First-principles data

According to PBE0-D3(BJ)/SMD//B3LYP-D4, Zr-O bond scission by aqueous HF2⁻ in Zr(OSiH3)2(OH)-OSiH3 (a model cluster for Zr silicate) (3 added explicit waters, c(etchant) = 1 mol/L, via initial addition of the new group to the metal) (remark: this method missed its lab check; includes the metal's uptake of water; the metal may hold too few waters; forms with a further bridge, which can be much lower, were left out) has a Gibbs free energy at 25 °C of the 3rd intermediate (bond uncleaved, newly coordinated non-aqua ligand on the metal) minus that of the isolated reactants of -56.3 kJ mol⁻¹, a relative Gibbs energy of TS4 (Zr-O bond breaking, 25 °C, separated reactants set to zero) of -28.5 kJ mol⁻¹ and a ΔG(separated reactants → product complex) at 25 °C of -53.4 kJ mol⁻¹.
At the ωB97M-V/C-PCM//B3LYP-D4 level, F⁻-induced Si–N bond scission in the SiCN model cluster SiF3-NHSi(CH3)3 in water (3 extra explicit H2O, [etchant] = 1 M, associative pathway) (remark: this method missed its lab check) shows a Gibbs free energy of the third intermediate (adduct) relative to the separated reactants at 25 °C of -48.1 kJ mol⁻¹, a relative Gibbs energy of TS4 (Si-N bond breaking, 25 °C, separated reactants set to zero) of -24.0 kJ mol⁻¹ and a ΔG(separated reactants → product complex) at 25 °C of -48.0 kJ mol⁻¹.
At the ωB97M-V/SMD//B3LYP-D4 level, Ti-O bond breaking by H2O2(aq), without O-O scission, in TiO2 modeled as a Ti(OH)3-OTi(OH)3 cluster (3 added explicit waters, c(etchant) = 1 mol/L, via initial addition of the new group to the metal) (remark: this method missed its lab check; includes the metal's uptake of water; the metal may hold too few waters; forms with a further bridge, which can be much lower, were left out) shows a Gibbs free energy at 25 °C of the 3rd intermediate (bond uncleaved, newly coordinated non-aqua ligand on the metal) minus that of the isolated reactants of -36.3 kJ mol⁻¹ and a relative Gibbs energy of TS4 (Ti-O bond breaking, 25 °C, separated reactants set to zero) of 10.7 kJ mol⁻¹.
According to ωB97M-V/SMD//B3LYP-D4, the aqueous cleavage of the Si-N bond of Si(NHSiH3)(NH2)2-NHSiH3 (a cluster model of silicon nitride) by HF2⁻ with NH4⁺ (3 further explicit waters, etchant at 1 mol/L, its parts already together, associative path) (remark: this method missed its lab check) has a Gibbs free energy of the third intermediate (adduct) relative to the separated reactants at 25 °C of -51.9 kJ mol⁻¹, a ΔG(INT4) vs. separated reactants (adduct, 25 °C) of -15.7 kJ mol⁻¹, a free energy of the fifth transition state (hydrogen transfer) with respect to the isolated reactants at 25 °C of -9.3 kJ mol⁻¹, a ΔG of the fifth intermediate (adduct) vs. separated reactants at 25 °C of -12.3 kJ mol⁻¹, a free energy of the sixth transition state (Si-N bond breaking) relative to the isolated reactants at 25 °C of -5.6 kJ mol⁻¹ and a ΔG(separated reactants → product complex) at 25 °C of -54.6 kJ mol⁻¹.
According to DLPNO-CCSD(T)/CBS//B3LYP-D4 plus ωB97M-V/SMD solvation, Si-B bond breaking in the B-doped Si model anion SiF3-BH3⁻ by OH⁻ in aqueous solution (3 extra explicit H2O, [etchant] = 1 M, associative pathway) (remark: this method missed its lab check; continuum solvation is poor at so high a charge) has a Gibbs free energy of the third intermediate (adduct) relative to the separated reactants at 25 °C of 6.1 kJ mol⁻¹ and a ΔG(separated reactants → product complex) at 25 °C of -113.2 kJ mol⁻¹.
At the r2SCAN-D4/SMD//B3LYP-D4 level, the Si–O bond-breaking reaction of water with Si(OSiH3)2F-OSiH3 (a cluster mimicking SiO2) promoted by F⁻(aq) (3 extra explicit H2O, [etchant] = 1 M, associative pathway) (remark: this method missed its lab check) shows a Gibbs free energy of the third intermediate (adduct) relative to the separated reactants at 25 °C of 43.9 kJ mol⁻¹.